| crystal | system | functional | remark | result |
|---|---|---|---|---|
| otherwise H-covered 4H-SiC(0001) | reaction SiCl2(g) + CH3* → CH2(SiHCl2)* (insertion in a surface bond) at a surface Si atom, a neighbouring Si bears H, 0.98 nm² cell | rev-vdW-DF2//r2SCAN+rVV10 | not checked against measurements | activation energy from the adsorbed state 1.98 eV; relative energy of the transition state (zero = separated reactants) 1.63 eV; reverse reaction barrier 2.94 eV; overall activation energy, largest rise from any state to a later one 1.98 eV |
| methylated amorphous SiO2 (a model of SiOCH), with 2.8 Si-CH3 and 1.4 OH per nm² | reaction C2F3O2* + H2 → CF3COOH + H* at a full inhibitor layer of CF3COOH (bound by CF3COOH + OH* → C2O2F3* + H2O; 0.7 per nm²), 1.45 nm² cell | rev-vdW-DF2//r2SCAN+rVV10 | r2SCAN+rVV10 missed its lab check on layers' densities and losses; one patch of a glass that a learned potential made; the slab may have a lower form | activation barrier from the adsorbed state 1.77 eV; ΔE_TS (vs. separated reactants) 1.67 eV; reaction energy with the products still adsorbed, referenced to the separated reactants 0.65 eV; reaction energy from the separated reactants to the separated products 0.95 eV; energy cost of desorbing the volatile by-product 0.30 eV |
| bare amorphous HfO2 | etch step CF4(g) → CF3 (on 1 O) + F (on 1 Hf) (CF4 breaking its C-F bond), 1.19 nm² cell | ωB97M-V//r2SCAN+rVV10 | not checked against measurements; one patch of a glass that a learned potential made | activation energy from the adsorbed state 1.87 eV; apparent activation barrier relative to the separated reactants 1.39 eV; E_a,rev 3.54 eV; overall energy barrier (largest energy rise from any state to any later state) 1.87 eV |
| hydroxylated wurtzite ZnO(0001), with 5.6 bridging OH per nm² | reaction aniline → NHPh* + H* (by N-H scission), 1.08 nm² cell | r2SCAN+rVV10 | this method missed its lab check on barriers; includes a rearrangement of the surface; the polar slab has an unscreened field | activation barrier from the adsorbed state 0.38 eV |
| amorphous SrTiO3 | reaction Ti-O + H2O → Ti-OH + H-O of one molecule with one Ti-O bond, at one 1.8 Å bond picked for a low transition state, with the attacked Ti bonded to 5 O, and the leaving O to 1 Ti and 3 Sr at angles of 100°, 100° and 106° to the bond | r2SCAN+rVV10 | barely checked against measurements; a learned potential made the glass; other bonds change too; probably about 0.2 eV too low, to judge by coupled cluster on molecules; the search is unsure in glasses with a metal; includes the molecule's move from another atom, where it may react more easily; the attacked bond doesn't fully break; a higher saddle may lie on the way | activation energy relative to the molecule's lowest-energy state next to the bond 0.29 eV |
| a-Ta₂O₅ slab with 4.7 surface OH per nm² | reaction [C6H5N]H* + Ru(EtCp)2 → [C6H5N]Ru(EtCp)* + EtCpH (Ru(EtCp)2 = bis(ethylcyclopentadienyl)ruthenium) at a full inhibitor layer of aniline (bound by aniline + OH* → C6H6N* + H2O; 3.9 per nm²), less one molecule per cell,, 1.27 nm² surface unit cell | HSE06-D3(BJ)//r2SCAN+rVV10 | not checked against measurements; crowded by its periodic images; one patch of a glass that a learned potential made; the slab has a lower form | activation barrier from the adsorbed state 3.02 eV |
| H-covered Si(001)-2×1, strained by +1.5% in its plane | reaction GeH4(g) + H* → GeH3* + H2(g) (exchange with a surface group; the molecule's Ge atom gives one of its own H atoms to the leaving group, and takes the surface's) at a surface Si atom, 2.44 nm² cell | rev-vdW-DF2//r2SCAN+rVV10 | not checked against measurements; a lower path may exist | activation energy from the adsorbed state 2.00 eV; relative energy of the transition state (zero = separated reactants) 1.79 eV; reverse barrier height with respect to the products in their adsorbed state 2.18 eV; overall activation energy, largest rise from any state to a later one, with desorption included 2.00 eV |
| clean (001) surface of silicon with 2×1 periodicity | reaction In (second layer) + Si (top layer) → In (top layer) + Si (second layer) (direct exchange between the top two layers; the two bonded atoms swap places directly, with no adatom or vacancy to help), surface cell area 2.36 nm² | rev-vdW-DF2//r2SCAN+rVV10 | not checked against measurements; the surface rearranged as it relaxed | activation energy E_a 0.79 eV; reverse reaction barrier 1.44 eV |
| fluorinated α-Al2O3(1-102), with 8.2 terminal F and 8.2 bridging F per nm² | etch step *AlF3 + HCl(g) → *AlF3-Cl + H (on 1 O) (HCl splitting its H-Cl bond), 1.22 nm² cell | r2SCAN+rVV10 | not checked against measurements; a higher saddle may lie on the way; a lower path may exist; a surface atom is also pulled from its site; the saddle covers only a later part of the step; the surface is metastable, as it has a lower form | activation energy from the adsorbed state 2.13 eV; transition state energy E_TS referenced to the free reactants 1.83 eV; overall activation energy (maximum energy increase from any state to any subsequent state) 2.13 eV |
| bare Mo(110) | reaction MoO2Cl2 → MoO2Cl2* (between the inhibitors) at a full inhibitor layer of ethanethiol (bound by EtSH → C2H5S* + ½ H2; 5.9 per nm²), less one molecule per cell,, 1.54 nm² cell | rev-vdW-DF2//r2SCAN+rVV10 | not checked against measurements; the adsorbed precursor is ionized, so this holds only at about one per cell; the top may be a constrained point on the way into the layer | activation barrier from the adsorbed state 0.07 eV |
| clean GaP(001)-(2×4) in the mixed-dimer model | reaction AsH3(g) → AsH2* + H* (dissociative adsorption; AsH2 goes to the Ga atom and H to the P atom) at the two atoms of one dimer (bare Ga and bare P), surface cell area 2.36 nm² | r2SCAN+rVV10 | this method missed its lab check on barriers | activation energy from the adsorbed state 0.81 eV; relative energy of the transition state (zero = separated reactants) 0.25 eV; reverse reaction barrier 1.40 eV |
| hydroxylated monoclinic ZrO₂(1̄11) with 4.5×10¹⁴ cm⁻² bridging OH groups | reaction O-H* + Zr(NMe2)4 → O-Zr(NMe2)3* + HNMe2 (first ligand exchange), surface cell area 1.33 nm² | ωB97M-V//r2SCAN+rVV10 | r2SCAN+rVV10 missed its lab check on barriers; a higher saddle may lie on the way; a lower path may exist | activation energy from the adsorbed state 0.53 eV; relative energy of the transition state (zero = separated reactants) -2.79 eV; reverse barrier height with respect to the products in their adsorbed state 0.88 eV; overall activation energy, largest rise from any state to a later one, with desorption included 0.78 eV |
| β-Si₃N₄(0001) terminated with 6.0 NH₂ and 6.0 NH groups per nm² | reaction N-H* + SiH2I2 → N-SiHI2* + H2 (first ligand exchange), 1.50 nm² surface cell | r2SCAN+rVV10 | this method missed its lab check on barriers | activation energy from the adsorbed state 1.49 eV; transition state energy E_TS referenced to the non-interacting reactants 0.80 eV; back-reaction barrier from the surface-bound products 1.91 eV; overall activation energy (maximum energy increase from any state to any later state, including desorption) 1.49 eV |
| bare Ru(0001) | reaction AlMe2* → AlMe* + Me* (further dissociation; following AlMe3 → AlMe2* + Me*; the grafted Al is bonded to three Ru of the surface), 1.01 nm² cell | rev-vdW-DF2//r2SCAN+rVV10 | not checked against measurements; a higher saddle may lie on the way; a ligand had already left the adsorbed group, unlike in the equation; the starting fragment isn't quite the equation's; the surface rearranged as it relaxed | activation energy E_a 0.90 eV |
| AlN(101̄0) with Al-NH₂ and N-H surface groups, one on each top Al and N atom | reaction N-H* + N-AlMe(OiPr)* → (N)2Al(OiPr)* + CH4 (later ligand exchange; following N-H* + AlMe2(OiPr) → N-AlMe(OiPr)* + CH4; the grafted Al is bonded to one N and one NH2 of the surface), surface cell area 0.93 nm² | HSE06-D3(BJ)//r2SCAN+rVV10 | r2SCAN+rVV10 missed its lab check on barriers; may be largely strain | activation energy E_a 1.65 eV; reverse barrier height with respect to the products in their adsorbed state 1.26 eV |
| a-TiO₂ (4.1 OH/nm²) after the reaction O-H* + Ru(EtCp)2 → O-Ru(EtCp)* + EtCpH | reaction Ru(EtCp)* + H2 → RuH(EtCp)* + H* (with that H on an atom that held the fragment), 1.46 nm² surface unit cell | r2SCAN+rVV10 | not checked against measurements; includes a rearrangement of the surface; one patch of a glass that a learned potential made; the adsorbed molecule has a nearly broken bond | activation barrier from the adsorbed state 0.64 eV |